AsPSb2 (P-4m2) | PET-OMAD-S (machine-learned potential) | average volume per atom 28 Å³/atom
HfSe3SnTe (Cm), (100)-plane biaxial strain: +2% | PBE+D3(BJ) | unit-cell parameter a 14.04 angstrom | length of lattice vector b 3.816 angstrom | unit-cell edge length c 7.033 angstrom | density 6.713 g/cm³ | average distance from each atom to its closest neighbor 2.734 angstrom | min. Hf–1NN distance 2.664 angstrom